DFT results

## 5-fold site on the GaF3(01-12) surface, reaction Ga* + pyridine(g) → Ga(py)* (py = pyridine) at a top Ga atom (originally bonded to 5 F), periodic surface cell, 2.01 nm² in area
rev-vdW-DF2//r2SCAN+rVV10 results
remark: not checked against measurements
ΔE_uptake of the ligand: -2.03 eV

## HfF4 surface with (-111) orientation, reaction Hf(OCH3)* + F* + CH3OH(g) → Hf(OCH3)2* + HF(g) at a top Hf atom (originally bonded to 6 F), periodic surface cell, 1.78 nm² in area
r2SCAN+rVV10 results
remark: not checked against measurements; a state may be metastable
ΔE_uptake of the ligand: 0.22 eV

## F-terminated m-HfO2(-111) (18.3 F nm⁻²), reaction Hf(SCH3)2* + F* + CH3SH(g) → Hf(SCH3)3* + HF(g) at a top Hf atom (originally bonded to 6 F; already out on the surface, 6.3 Å from its lattice site), surface: rebuilt, cell area: 1.31 nm²
RPBE//r2SCAN+rVV10 results
remark: not checked against measurements; includes a rearrangement of the surface; the surface has many rebuilt forms, and lower ones may exist; the surface is metastable, as it has a lower form
ΔE_uptake of the ligand: 1.12 eV